{"formula": "V6Ni7", "sg": "R-3m", "xc": "r²SCAN", "V 3d partial density of states at the Fermi level per eV per V atom": 1.19, "Ni 3d partial density of states at the Fermi level per eV per Ni atom": 0.58}
{"formula": "MoPt3", "sg": "P4/mmm, no. 123", "xc": "r²SCAN", "Mo 4d partial density of states at the Fermi level per eV per Mo atom": 0.92, "Pt 5d partial density of states at the Fermi level per eV per Pt atom": 0.59}